Formula & System & Method & Remark & Lowest segregation energy, referenced to a substitutional site in bulk Ru (negative values favour segregation) [eV] \\
\hline
palladium at the (10$\bar{1}$2)[1$\bar{2}$10] symmetric tilt grain boundary in hcp ruthenium & one segregated atom for every 0.69 nm² of boundary & r²SCAN & this method missed its lab check & -0.33 \\